[r2SCAN with HSE06 band edges] GaHg2AgS4 in I-42m, no. 121, Sr at the Ag position: ε(+/0) − E_v = 1.18 eV, E_c − ε(+/0) = 0.01 eV
[r2SCAN with HSE06 band edges] orthorhombic SnCaO3, vanadium at the Sn position: ε(+/0) − E_v = 2.77 eV, E_c − ε(+/0) = 1.42 eV, ε(0/−) − E_v = 3.64 eV, E_c − ε(0/−) = 0.55 eV
[DD-RSH-CAM] TeSe5 in C2, Se vacancy, site 4c at 0.11 0.61 0.34: ε(2+/+) − E_v = 0.28 eV, E_c − ε(2+/+) = 1.07 eV, ε(−/2−) − E_v = 0.85 eV, E_c − ε(−/2−) = 0.50 eV
[DD-RSH-CAM] Lu2CaO4 in Pnma, no. 62, antisite Lu on the Ca sublattice: ε(+/0) − E_v = 6.07 eV, E_c − ε(+/0) = 0.79 eV, ε(0/−) − E_v = 6.30 eV, E_c − ε(0/−) = 0.55 eV
[r2SCAN+rVV10 with HSE06 band edges] Cs2Te2 in Pbam, F on Te's site: ε(0/−) − E_v = 0.79 eV, E_c − ε(0/−) = 1.04 eV
[r2SCAN] zinc-blende BAs, C at the As position paired with the H interstitial: ε(0/−) − E_v = 0.85 eV
[HSE06] Sm2O2(CN2) in P-3m1, O on N's site (remark: 4f levels left out): ε(+/−) − E_v = 3.16 eV, E_c − ε(+/−) = 1.88 eV
[r2SCAN with HSE06 band edges] ZrHfO4 in Cmmm, no. 65, Hf-site vacancy: ε(+/0) − E_v = 1.01 eV, E_c − ε(+/0) = 4.29 eV, ε(0/−) − E_v = 1.17 eV, E_c − ε(0/−) = 4.13 eV
[HSE06] BaAg2GeSe4 in I222, F on Se's site: ε(+/−) − E_v = 0.44 eV, E_c − ε(+/−) = 0.48 eV
[DD-RSH-CAM] LaBa2SbO6 in R-3, no. 148, N at the O position (remark: further charges may be stable): ε(3+/2+) − E_v = 1.24 eV, E_c − ε(3+/2+) = 6.00 eV, ε(2+/0) − E_v = 2.68 eV, E_c − ε(2+/0) = 4.56 eV, ε(0/−) − E_v = 3.40 eV, E_c − ε(0/−) = 3.84 eV
[r2SCAN with HSE06 band edges] AgLa3O6 in P2/m, no. 10, Ag-site vacancy: ε(3+/2+) − E_v = 1.02 eV, E_c − ε(3+/2+) = 1.45 eV, ε(0/−) − E_v = 1.47 eV, E_c − ε(0/−) = 0.99 eV, ε(−/3−) − E_v = 1.68 eV, E_c − ε(−/3−) = 0.79 eV
[HSE06] PtRb2Cl6 in Fm-3m, no. 225, interstitial Cl: ε(+/−) − E_v = 1.76 eV, E_c − ε(+/−) = 1.39 eV
[r2SCAN with HSE06 band edges] TiMgCu2S4 in I-42m, no. 121, Li at the Mg position: ε(0/−) − E_v = 0.16 eV, E_c − ε(0/−) = 1.79 eV
[HSE06] BN in F-43m, no. 216, C at the B position paired with O at the N position (remark: C_B–O_N(-3) has rearranged away from the named sites; some electrons of C_B–O_N(-3) may be the host's own): ε(−/3−) − E_v = 5.76 eV, E_c − ε(−/3−) = 0.03 eV
[HSE06] Li2O2 in P-62m, no. 189, H interstitial (remark: further charges may be stable): ε(+/−) − E_v = 0.71 eV, E_c − ε(+/−) = 3.52 eV
[HSE06] ZrO2 in Pca2_1, no. 29, Ca at the Zr position: ε(0/2−) − E_v = 1.12 eV, E_c − ε(0/2−) = 4.38 eV
[r2SCAN+rVV10 with HSE06 band edges] Nb2SiTe4 in P2_1/c, no. 14, Sb at the Te position, reduced coordinates (0.44, 0.02, 0.62), position 4e: ε(0/−) − E_v = 0.06 eV, E_c − ε(0/−) = 0.32 eV
[HSE06] In3GaO6 in Ia-3, interstitial H: ε(+/0) − E_v = 2.72 eV, E_c − ε(+/0) = 0.02 eV
[HSE06] CaAl4S7 in Pmn21, Al on S's site, site 4b at 0.24 0.82 0.35 (remark: further charges may be stable): ε(3+/+) − E_v = 1.95 eV, E_c − ε(3+/+) = 2.57 eV, ε(+/−) − E_v = 2.78 eV, E_c − ε(+/−) = 1.74 eV, ε(−/3−) − E_v = 4.07 eV, E_c − ε(−/3−) = 0.45 eV
[HSE06] CdHgTe2 in Pmn2_1, no. 31, La at the Hg position: ε(+/0) − E_v = 0.72 eV, E_c − ε(+/0) = 0.00 eV
[HSE06] BaB2Se4 in Cccm, Br on Se's site, site 8l at 0.25 0.89 0: ε(+/0) − E_v = 2.14 eV, E_c − ε(+/0) = 0.40 eV
[r2SCAN with HSE06 band edges] AgCu2AsS4 in I-42m, Cu vacancy: ε(0/−) − E_v = 0.04 eV, E_c − ε(0/−) = 1.16 eV
[r2SCAN with HSE06 band edges] Ca3Ga2N4 in C2/c, Mg on Ga's site (remark: further charges may be stable): ε(0/−) − E_v = 0.33 eV, E_c − ε(0/−) = 2.85 eV
[r2SCAN+rVV10 with HSE06 band edges] cinnabar HgTe, Hg-site vacancy: ε(0/2−) − E_v = 0.28 eV, E_c − ε(0/2−) = 0.68 eV
[r2SCAN with HSE06 band edges] NiBaO2 in Cmcm, no. 63, O-site vacancy: ε(+/0) − E_v = 1.26 eV, E_c − ε(+/0) = 1.43 eV, ε(0/−) − E_v = 1.92 eV, E_c − ε(0/−) = 0.76 eV
[r2SCAN with HSE06 band edges] SnCu4P10 in R3m, no. 160, Si at the P position, site 9b, x/a = 0.17, y/b = 0.83, z/c = 0.33: ε(0/−) − E_v = 0.02 eV, E_c − ε(0/−) = 1.02 eV
[HSE06] AgCuZnSnSe4 in I-4, Sr on Ag's site: ε(+/0) − E_v = 0.79 eV, E_c − ε(+/0) = 0.00 eV
[HSE06] LaSbS2Br2 in P2_1/c, no. 14, Te at the Sb position, reduced coordinates (0.23, 0.05, 0.96), position 4e: ε(+/0) − E_v = 1.58 eV, E_c − ε(+/0) = 1.41 eV, ε(0/−) − E_v = 1.74 eV, E_c − ε(0/−) = 1.25 eV
[DD-RSH-CAM] C20H10BF2N3S4 in P-1, F vacancy, site 2i at 0.4 0.78 0.13 (remark: further charges may be stable): ε(+/0) − E_v = 1.08 eV, E_c − ε(+/0) = 2.41 eV
[HSE06] AlZn2O2N in Cmc2_1, no. 36, In at the Zn position (remark: further charges may be stable): ε(+/0) − E_v = 3.26 eV, E_c − ε(+/0) = 0.05 eV
[HSE06] VAlO4 in P-1, no. 2, vanadium-site vacancy, Wyckoff site 2i, x = 0.0, y = 0.5, z = 0.76 (remark: further charges may be stable): ε(+/0) − E_v = 2.60 eV, E_c − ε(+/0) = 2.12 eV, ε(0/−) − E_v = 2.86 eV, E_c − ε(0/−) = 1.86 eV, ε(−/2−) − E_v = 3.75 eV, E_c − ε(−/2−) = 0.96 eV
[r2SCAN with HSE06 band edges] In2Cu2TeS3 in C2, no. 5, H interstitial (remark: further charges may be stable): ε(+/−) − E_v = 0.91 eV, E_c − ε(+/−) = 0.13 eV